detailed balance with unit sticking on RPBE//rev-vdW-DF2 predicts that CH3NCH2 adsorbed on the Si-terminated Mo3Si(110) surface (remark: the same calculation in rev-vdW-DF2 missed its lab check on binding energies) has a log10 of the desorption rate constant in s⁻¹ (200 °C) of 11.7, a log10 of the desorption rate constant in s⁻¹ (300 °C) of 12.8 and a log10 of the desorption rate constant in s⁻¹ (400 °C) of 13.5.
DD-r2SCAN gives a substitutional Sb impurity at the Al site in alpha-Al2O3 (total spin moment of 1 μB in the -3 charge state and 0 μB in the -4 charge state, with a metastable structure in the -4 charge state) (remark: one charge is never the lowest (negative U); an unsure charge correction; such values missed their lab check) an emission width at 0 K (hole capture at charge -4) of 0.69 eV.
HSE06 hybrid DFT predicts that a Ga vacancy with added 3 H near the interface of amorphous SiO2 on amorphous InGaZnO4 (model 2) (2.4 Å into the amorphous InGaZnO4 from interface 1) (remark: one site in one model; the defect moves or rebonds away from this site; includes a wider rearrangement of the stack; not checked against measurements) has a binding energy (positive if bound) relative to 3 separate atoms of interstitial H 5.0 Å into the amorphous InGaZnO4 (Fermi level at the CBM of amorphous InGaZnO4) of 3.16 eV.
scalar-relativistic r2SCAN predicts that a single gas-phase pair of neutral Rb and Sb atoms (lab energies for Sb on stationary Rb, classical scattering off the repulsive wall of the lowest electronic state found) (remark: not checked against measurements) has a nuclear stopping cross section (at 242 eV) of 643 eV Å², a nuclear stopping cross section (at 727 eV) of 1180 eV Å², a nuclear stopping cross section (at 2425 eV) of 2160 eV Å² and a nuclear stopping cross section (at 7274 eV) of 3390 eV Å².
r2SCAN-D4//ωB97X-D3(BJ) gives the gas-phase DEA reaction BeI2 + e⁻ → BeI + I⁻ (remark: not checked against measurements) a thermochemical threshold energy at 0 K of 0.89 eV.
r2SCAN+rVV10 on rescaled r2SCAN geometries gives interstitial B in CuAl2 (I4/mcm) (most stable site, B next to 5 Al and 2 Cu, B taken from α-rhombohedral B) (remark: not checked against measurements) a solution energy (without zero-point energy) of 1.11 eV.
r2SCAN+rVV10 with HSE06 band edges predicts that a substitutional Pt impurity at the Cd site in zinc blende CdTe (remark: such peaks were too low in GaN) has an emission peak if radiative (hole capture at charge -1) of 0.86 eV.
harmonic transition-state theory on rev-vdW-DF2 predicts that *WOCl4 + *SiCl3 → *WOCl3 + *SiCl4 on Si-terminated tetragonal-phase WSi2(112) (remark: this method missed its lab check on barriers; a lower path, on which other bonds change too, may exist; the barrier may be far too high, as the path may not begin at the reactant's lowest pose; further bonds break past the saddle) has a log10 of the forward rate constant in s⁻¹ (200 °C, per site at unit coverages) of -13.6, a log10 of the forward rate constant in s⁻¹ (300 °C, per site at unit coverages) of -9.0 and a log10 of the forward rate constant in s⁻¹ (400 °C, per site at unit coverages) of -5.8.
ωB97M-V//ωB97X-D3(BJ) predicts that the gas-phase dissociation Mo(NtBu)(OH)⁻ → Mo(NtBu) + OH⁻ (remark: not checked against measurements; a ground state's spin is unsure) has a dissociation energy at 0 K of 4.29 eV.
HSE06 hybrid DFT gives a substitutional C impurity at the O site in beta-Ga2O3 (charge +3, spin 1/2, on the O site with 3 Ga at a mean 1.91 Å, about C1 symmetry, nucleus: Ga with 5 O at 1.90 to 2.01 Å, 3.41 Å from the atom with the most spin) (remark: this charge is never the stable one) a quadrupole coupling eQVzz/h of ⁶⁹Ga of 31.1 MHz, a field-gradient asymmetry η of 0.16, a net spin on the atom (in its Voronoi cell) of 0.005 electrons, a net s spin on the atom (in its PAW sphere) of 0.001 electrons, a net p spin on the atom (in its PAW sphere) of 0.002 electrons and a net d spin on the atom (in its PAW sphere) of 0.001 electrons.
transition-state theory on rev-vdW-DF2//r2SCAN+rVV10 gives the reaction [C11H19O2]* + Mo(CO)6 → [C11H19O2]Mo(CO)5* + CO at a full inhibitor layer of 2,2,6,6-tetramethyl-3,5-heptanedione (enol) (bound by Hthd + NH2* → C11H19O2* + NH3; 1.7 per nm²) on amorphous Si3N4 with 4.3×10¹⁴ cm⁻² NH2 and 4.3×10¹⁴ cm⁻² NH (A = 1.16 nm², P = 10 Pa) (remark: not checked against measurements; its edge-sharing tetrahedra may be unusually reactive; one patch of a glass that a learned potential made; the slab has a lower form; with estimated vibrations) a Arrhenius activation energy of the reaction from the adsorbed state (250 °C) of 1.99 eV, a log10 of the rate constant of the reaction from the adsorbed state in s⁻¹ (250 °C) of -7.0, a log10 of the reverse rate constant in s⁻¹ (250 °C) of 8.8 and a log10 of the reaction probability per collision (250 °C) of -21.1.
DFT (PBEsol) predicts that rutile TiO2 with 2 Al for Ti and 1 O vacancy in 16 formula units (lowest arrangement found, (101) film strained 50% of the way to the lattice of SnO2, space group P1, the ideal rutile cell's axes) (remark: not checked against measurements; the rutile cell can't hold a distortion that may lower it; for one orientation of the dopants) has a lattice constant a of 4.661 Å, a lattice constant b of 4.675 Å, a lattice constant c of 2.920 Å, a volume per formula unit of 31.79 Å³ and a largest deviation of a cell angle from 90° of 2.2 degrees.
r2SCAN+rVV10 predicts that an α-In2Se3-type monolayer of In2S3 (lowest form kept from a search in a 3×1 cell, on the polar form's lattice, space group P1) (remark: not checked against measurements; only roughly relaxed, and may have returned to the polar or another known form) has an energy relative to the polar form of -38.00 meV per 5-atom cell, a magnitude of the electrostatic potential step across it of 0.120 V and a thickness between its outer atomic planes of 6.04 Å.
harmonic transition-state theory on rev-vdW-DF2 gives the reaction IrCl(CO)3* + Si* → Ir(CO)3* + SiCl* on Si-terminated IrSi(011) (axes b < a < c) (remark: this method missed its lab check on barriers) a log10 of the forward rate constant in s⁻¹ (200 °C, per site at unit coverages) of 5.0, a log10 of the forward rate constant in s⁻¹ (300 °C, per site at unit coverages) of 6.4, a log10 of the forward rate constant in s⁻¹ (400 °C, per site at unit coverages) of 7.3 and a log10 of the backward rate constant in s⁻¹ (300 °C, per site at unit coverages) of 1.4.
DFT (PBEsol) predicts that alpha-LiBi (remark: not checked against measurements) has a squared Drude plasma energy (along a) of 92.2 eV² and a squared Drude plasma energy (along c) of 37.4 eV².
RPBE ΔSCF on r2SCAN+rVV10 geometries predicts that a C atom (in C6H18N3Sn; bonded to 3 H and N; one of 6 alike) of reacted Sn(NMe2)4 (split into C6H18N3Sn (on Ru) and C2H6N (on Ru)) on bare Ru(0001) slab (surface coverage 0.99 nm⁻²) (remark: not checked against measurements; other products may be lower) has a core-level C 1s binding-energy shift (relative to C bonded to 3 H and N in gaseous Sn(NMe2)4, after adding the adsorbate-free surface's work function) of -0.75 eV.